First-principles data

HSE06 hybrid DFT gives Mo2Co3Si Laves phase (in the Mn2Co3Si lattice) a density of states within about 0.4 eV of the Fermi level of 0.615 states/eV per atom.

vdW-DF-cx predicts that In5AgSeS7 [R3m] has a density of states within about 0.4 eV of the Fermi level of 0.246 states/eV per atom.

r2SCAN meta-GGA gives Sc8BiSbTe6 [Fmm2] (-2% uniaxial strain along [010]) a density of states within about 0.4 eV of the Fermi level of 0.570 states/eV per atom, an energy relative to the unstrained cell of 2.287 meV/atom and a uniaxial stress, positive in tension of -1.526 GPa.

HSE06+D3(BJ) predicts that NbPt4Se8Te2 [P3m1] (at 2 GPa) has a density of states within about 0.4 eV of the Fermi level of 0.267 states/eV per atom.

HSE06+D3(BJ) gives NbPt3Se6Te2 [P3m1] a density of states within about 0.4 eV of the Fermi level of 0.286 states/eV per atom.

r2SCAN meta-GGA gives MnRu2Li [R-3m] (under an applied pressure of 6 GPa) a density of states within about 0.4 eV of the Fermi level of 0.916 states/eV per atom and a largest spin moment on one atom of 2.225 μB.

LAK predicts that PdTa2O6 [P42/mnm] has a density of states within about 0.4 eV of the Fermi level of 0.485 states/eV per atom.

DFT-LDA predicts that PuB12 [Fm-3m] has a density of states within about 0.4 eV of the Fermi level of 0.290 states/eV per atom, a spin polarisation near the Fermi level of 31.19 % and a largest spin moment on one atom of 4.173 μB.

GFN1-xTB (tight binding) predicts that SnGe12C3 [Pm] has a density of states within about 0.4 eV of the Fermi level of 0.131 states/eV per atom.

DFT (PBEsol) predicts that MnPb4 [Fmmm] (remark: not the ground state; doubtful: the average over energy may be far from the value at the Fermi level itself, and can even change the other way) has a density of states within about 0.4 eV of the Fermi level of 0.654 states/eV per atom.

WC predicts that Sc5HfN5 [C2/m] (under an applied pressure of 9 GPa) has a density of states within about 0.4 eV of the Fermi level of 0.274 states/eV per atom.

DFT (PBEsol) predicts that NiIrPt4Al8 [P2/m] has a density of states within about 0.4 eV of the Fermi level of 0.254 states/eV per atom, a shear modulus (Hill average) of 78.50 GPa, a Young's modulus (Hill average) of 204.6 GPa, a Poisson's ratio (Hill average) of 0.303, a longitudinal speed of sound in a polycrystal of 5.289 km/s and a transverse speed of sound in a polycrystal of 2.811 km/s.

revTPSS gives VO [P63mc] a density of states within about 0.4 eV of the Fermi level of 1.024 states/eV per atom and an energy relative to the R-3m structure of 74.10 meV/atom.

DFT (PBEsol) gives ordered Hf1.5Zr2.5C2SO [Pm] a density of states within about 0.4 eV of the Fermi level of 0.287 states/eV per atom.

DFT (PBEsol) gives TiNb3Co8Al4 [Pm-3m] a density of states within about 0.4 eV of the Fermi level of 0.549 states/eV per atom, a spin polarisation near the Fermi level of 32.55 % and a largest spin moment on one atom of 0.891 μB.

HSE06 hybrid DFT gives Au6In5Bi [R32] (+1.5% [1-100] uniaxial strain) a density of states within about 0.4 eV of the Fermi level of 0.315 states/eV per atom, an energy relative to the unstrained cell of 0.324 meV/atom and a uniaxial stress, positive in tension of 0.419 GPa.